Pb3SSeTe (P3m1) by PW91 → electron band mass 0.13 m₀
thortveitite-type In2Ge2O7 (C2/m), (110) surface, 5.3 Å film by PBE → mean nearest-neighbor separation 1.852 Å, z_max − z_min of the slab's atomic positions 4.492 Å, shortest interatomic distance d_min 1.779 Å
WMoSe2Te2 (P3m1), neutral Mo-site vacancy (V(Mo)) (next to 6 Se), periodic cell with 36 atoms by rev-vdW-DF2 → mean outward displacement of first-shell atoms from the defect site 0.041 Å, maximum displacement of a host atom from its unrelaxed position 0.124 Å
NiFeSb (R3m), neutral Fe vacancy, 24-atom cell, from the pure elements by PET-OMat-S (machine-learned potential) (remark: doubtful) → formation enthalpy -0.5 eV
HfZrSi2O8 (I-4), neutral Si vacancy (site 2 of 2), 24-atom cell by PBEsol → mean outward displacement of first-shell atoms from the defect site 0.196 Å, maximum displacement of a host atom from its unrelaxed position 0.207 Å
TiS2 (P-3m1), sheet, 4 monolayers by PBE+D3(BJ) → electron work function 5.8 eV
MnFeNi2 (P4/mmm) by MEAM (force field) → modulus of rigidity (Hill average) 66.41 GPa, modulus of elasticity (Hill average) 176.2 GPa, elastic stiffness constant C11 227.3 GPa, elastic stiffness constant C12 138.0 GPa, elastic stiffness constant C13 136.2 GPa, elastic stiffness constant C33 247.1 GPa
ZrZn2Ga (P4/mmm), neutral Zn-on-Zr antisite, 32-atom cell, from the pure elements by PET-OMAD-S (machine-learned potential) → formation enthalpy 2.8 eV
NaSb (P2_1/c), (001) surface plane, 16.7 Å thick film by PBEsol → valence band maximum below the vacuum level 3.2 eV
Ti2NbN3 (I4/mmm), (001) surface plane, 12.9 Å thick film by revPBE (remark: doubtful: it includes the strain energy of another functional's geometry) → specific surface energy 1.1 J/m2
CdHgS2 (R3m) by HSE06@PBE → theoretical direct band gap 1.092 eV
Cs3AuGe4 (Pmmn) by MACE-MPA-0 (machine-learned potential) → formation energy from the elements -0.3 eV atom⁻¹